r2SCAN with spin–orbit coupling predicts that LaPdScTe3 (P21/m) (remark: The undoped crystal's own electrons and holes change the coefficient by 10 μV/K or more up to 10²⁰ per cm³ at 300 K, up to 10²⁰ at 600 K and up to 10²⁰ at 900 K, and the second set's often at heavier doping and lower temperature too. Those values, of which some even have their sign reversed, hang on the overlap, and on giving electrons and holes the same relaxation time. r2SCAN can close a real gap. HSE06 gives these bands no gap) has a 300 K intrinsic carrier concentration of 6.9e+19 per cm³, a 600 K intrinsic carrier concentration of 9.6e+19 per cm³ and a 900 K intrinsic carrier concentration of 1.4e+20 per cm³.

HSE06 with spin–orbit coupling gives electrons in PbPdO2 (Imma) a Seebeck coefficient at 600 K and a carrier concentration of 1e+18 cm⁻³ of -643 μV K⁻¹, a Seebeck coefficient at 600 K and a carrier concentration of 1e+19 cm⁻³ of -446 μV K⁻¹, a Seebeck coefficient at 600 K and a carrier concentration of 1e+20 cm⁻³ of -254 μV K⁻¹ and a Seebeck coefficient at 600 K and a carrier concentration of 1e+21 cm⁻³ of -95 μV K⁻¹.

r²SCAN gives LiLuSiO₄ (Pnma) a Li-projected mean phonon frequency of 289 cm⁻¹, a Lu-projected mean phonon frequency of 136 cm⁻¹, a Si-projected mean phonon frequency of 589 cm⁻¹ and an O-projected mean phonon frequency of 481 cm⁻¹.

r²SCAN gives Pb₃P₄O₁₃ (P-1) a maximum phonon frequency of 1253 cm⁻¹, a maximum longitudinal phonon frequency at the Gamma point of 1253 cm⁻¹, a phonon band center of 457 cm⁻¹, a Debye characteristic temperature from the first moment of the phonon spectrum of 876 K, a largest gap in the phonon spectrum of 121 cm⁻¹ and a ZPE of 84.9 meV atom⁻¹.

r2SCAN+rVV10 predicts that TlYSe₂ (thallium yttrium selenide) (R-3m) has an energy above the hull (EAH) of 0.0 meV atom⁻¹, an atomisation energy per atom of 4.63 eV/atom, a crystal density of 6.56 g/cm³ and a formation enthalpy with spin-orbit coupling of -1.569 eV/atom. Measurements on TlYSe2 (monoclinic) find a density of 6.34 g/cm³ (X-ray).

HSE06 with spin–orbit coupling predicts that positive charge carriers (holes) in AgScP₂Se₆ (P-31c) has a Seebeck coefficient at 900 K and a carrier concentration of 1e+18 cm⁻³ of 794 μV K⁻¹, a Seebeck coefficient at 900 K and a carrier concentration of 1e+19 cm⁻³ of 595 μV K⁻¹, a Seebeck coefficient at 900 K and a carrier concentration of 1e+20 cm⁻³ of 397 μV K⁻¹ and a Seebeck coefficient at 900 K and a carrier concentration of 1e+21 cm⁻³ of 203 μV K⁻¹.

r²SCAN gives Ga₅As₂PS₃ (Pmm2) an index of refraction for a-polarized light of 2.797, a n (E ∥ b) of 2.721 and a refractive index nc (E ∥ c) of 2.759.

r2SCAN+U and HSE06 predicts that Ba2CoF6 (I4/mmm) has a highest polar LO phonon frequency of 513 cm⁻¹.

r2SCAN+U and HSE06 gives La₃VO₆ (lanthanum vanadium oxide) (Cmc2₁) an elastic tensor component C44 of 40.5 GPa, an elastic tensor component C55 of 37.3 GPa and an elastic tensor component C66 of 34.8 GPa.

r²SCAN predicts that intermetallic HfFeRuSn (F-43m) (for T = 300 K) has a median heat-carrier MFP of 41 nm, a v_median of heat-carrying phonons of 2.5 km s⁻¹ and a median phonon lifetime (heat-carrying modes) of 17 ps.

PBEsol with spin–orbit coupling gives LaAuSb₂ (lanthanum gold antimonide) (P4/nmm) a plasma energy ħω_p of 4.0 eV, a square root of the mean-square Fermi velocity of 0.60 ×10⁶ m/s, a sum of the spin-up and spin-down DOS at the Fermi energy of 0.43 per eV per atom, an electron-phonon interaction constant λel-ph of 0.48, a transport EPC parameter of 0.63 and an energy below which phonons contribute 50% of the transport coupling constant λtr of 11 meV.

r²SCAN predicts that BiRuO₄ (bismuth ruthenium oxide) (Cmcm) has an enthalpy of formation of -1.18 eV/atom.

HSE06 with spin–orbit coupling predicts that Nb2Rh2GaSb (I-42d) has a 600 K intrinsic carrier concentration of 7.8e+15 per cm³ and a 900 K intrinsic carrier concentration of 3.6e+17 per cm³.

r²SCAN gives Ba₂N₂F (C2/c) (for T = 300 K) a median heat-carrier MFP of 12 nm, a v_median of heat-carrying phonons of 1.8 km s⁻¹ and a median phonon lifetime (heat-carrying modes) of 6.1 ps.

r2SCAN+rVV10 and r2SCAN predicts that cubic perovskite CsCaBr₃ has a wavenumber of the most intense infrared band of 219 cm⁻¹, an IIR of the strongest band of 535 km/mol, an infrared intensity sum of 669 km/mol and a highest polar LO phonon frequency of 258 cm⁻¹.

r2SCAN with spin–orbit coupling predicts that ordered In₀.₂₅Ga₀.₇₅N (P-43m) has an undoped Seebeck coefficient at 900 K of -525 μV K⁻¹.

r2SCAN with spin–orbit coupling gives B2 PbS (remark: The undoped crystal's own electrons and holes change the coefficient by 10 μV/K or more up to 10²¹ per cm³ at 300 K, up to 10²¹ at 600 K and up to 10²¹ at 900 K, and the second set's often at heavier doping and lower temperature too. Those values hang on the overlap, and on giving electrons and holes the same relaxation time. r2SCAN can close a real gap. HSE06 gives these bands no gap) a 300 K intrinsic carrier concentration of 9.4e+20 per cm³, a 600 K intrinsic carrier concentration of 9.8e+20 per cm³ and a 900 K intrinsic carrier concentration of 1e+21 per cm³.

HSE06 with spin–orbit coupling gives holes in MgGa2TiO6 (R3) a Seebeck coefficient at 600 K and a carrier concentration of 1e+18 cm⁻³ of 840 μV K⁻¹, a Seebeck coefficient at 600 K and a carrier concentration of 1e+19 cm⁻³ of 642 μV K⁻¹, a Seebeck coefficient at 600 K and a carrier concentration of 1e+20 cm⁻³ of 444 μV K⁻¹ and a Seebeck coefficient at 600 K and a carrier concentration of 1e+21 cm⁻³ of 254 μV K⁻¹.

HSE06 with spin–orbit coupling gives positive charge carriers (holes) in Ag₂InBS₄ (I-4) a Seebeck coefficient at 600 K and a carrier concentration of 1e+18 cm⁻³ of 706 μV K⁻¹, a Seebeck coefficient at 600 K and a carrier concentration of 1e+19 cm⁻³ of 508 μV K⁻¹, a Seebeck coefficient at 600 K and a carrier concentration of 1e+20 cm⁻³ of 314 μV K⁻¹ and a Seebeck coefficient at 600 K and a carrier concentration of 1e+21 cm⁻³ of 148 μV K⁻¹.

r2SCAN with spin–orbit coupling predicts that electrons in Au2Bi (Fd-3m) (remark: The undoped crystal's own electrons and holes change the coefficient by 10 μV/K or more up to 10²¹ per cm³ at 300 K, up to 10²¹ at 600 K and up to 10²¹ at 900 K, and the second set's often at heavier doping and lower temperature too. Those values hang on the overlap, and on giving electrons and holes the same relaxation time. r2SCAN can close a real gap) has a Seebeck coefficient at 900 K and a carrier concentration of 1e+18 cm⁻³ of -4 μV K⁻¹, a Seebeck coefficient at 900 K and a carrier concentration of 1e+19 cm⁻³ of -4 μV K⁻¹, a Seebeck coefficient at 900 K and a carrier concentration of 1e+20 cm⁻³ of -4 μV K⁻¹ and a Seebeck coefficient at 900 K and a carrier concentration of 1e+21 cm⁻³ of -7 μV K⁻¹.

HSE06 with spin–orbit coupling gives Ca₄GeP₄ (P4₂/nmc) a 600 K intrinsic carrier concentration of 3e+16 per cm³ and a 900 K intrinsic carrier concentration of 7.6e+17 per cm³.

r2SCAN+U predicts that CrTiF₆ (chromium titanium fluoride) (P-1) has a linear strain along a (%) per 1% increase in volume of 0.53, an axial strain εb (%) at a volume strain of 1% of 0.54 and a Δc/c (%) per 1% ΔV/V of 0.10.

HSE06 with spin–orbit coupling predicts that positive charge carriers (holes) in C₆H₆N₄O₃Pb (P-1) has a Seebeck coefficient at room temperature and a carrier concentration of 1e+18 cm⁻³ of 711 μV K⁻¹, a Seebeck coefficient at room temperature and a carrier concentration of 1e+19 cm⁻³ of 513 μV K⁻¹, a Seebeck coefficient at room temperature and a carrier concentration of 1e+20 cm⁻³ of 315 μV K⁻¹ and a Seebeck coefficient at room temperature and a carrier concentration of 1e+21 cm⁻³ of 116 μV K⁻¹.

r2SCAN+U predicts that rhodonite (MnSiO₃) (for T = 600 K) has a cubic force at classical thermal amplitudes (% of harmonic) of 20, a four-phonon share of heat-carrying phonon scattering in per cent of 21 and a coherences' conductivity κC as a percentage of total lattice thermal conductivity of 62.